Compound; Space group; Case; Functional; Result
Pd3LaB; Pm-3m; at 16 GPa; GGA-PBE; density of states within about 0.2 eV of the Fermi level 0.892 states/eV per atom
W6Al; Fmmm; -; DFT-LDA; density of states within about 0.2 eV of the Fermi level 0.505 states/eV per atom
ScCuO2; P4/mmm; -; RPBE+U; "density of states within about 0.2 eV of the Fermi level 0.304 states/eV per atom; mean Fermi velocity 4.861 10⁵ m/s"
CuBa2Se3; P-6; -; PW91; "density of states within about 0.2 eV of the Fermi level 0.796 states/eV per atom; spin polarisation near the Fermi level -18.67 %; largest spin moment on one atom 0.248 μB"